Computed values

Q: What does PBE+D3(BJ) give for orthorhombic SbBr₄ (space group Imma, no. 74) (in the unit cell of SbI₄)?
A: The density of states within about 0.4 eV of the Fermi level is 0.610 states/eV per atom.

Task: estimate the r2SCAN meta-GGA result for tetragonal HfTi₂VO₈ (space group P-4m2, no. 115).
Answer: density of states within about 0.4 eV of the Fermi level 0.237 states/eV per atom, spin polarisation near the Fermi level 98.77 % and largest spin moment on one atom 1.039 μB

Task: estimate the rSCAN result for TaMo3S8 (space group P-6m2).
Answer: density of states within about 0.4 eV of the Fermi level 0.181 states/eV per atom

Task: estimate the WC result for cubic LiAg₃O₂ (space group Pn-3m, no. 224).
Answer: density of states within about 0.4 eV of the Fermi level 0.540 states/eV per atom

Task: estimate the optB88-vdW result for monoclinic ZrTa₅N₆ (space group C2/m, no. 12).
Answer: density of states within about 0.4 eV of the Fermi level 0.402 states/eV per atom

Task: estimate the DFT-LDA result for orthorhombic NbMo₃S₈ (space group Pmm2, no. 25).
Answer: density of states within about 0.4 eV of the Fermi level 0.238 states/eV per atom

Q: What does revPBE give for hexagonal MnPdGe (space group P-62m, no. 189) (nonmagnetic calculation)?
A: The density of states within about 0.4 eV of the Fermi level is 1.611 states/eV per atom.

Task: estimate the revPBE result for monoclinic Na₂VAlO₄ (space group C2/m, no. 12) (FM ordering).
Answer: density of states within about 0.4 eV of the Fermi level 0.284 states/eV per atom, spin polarisation near the Fermi level 99.63 % and largest spin moment on one atom 1.499 μB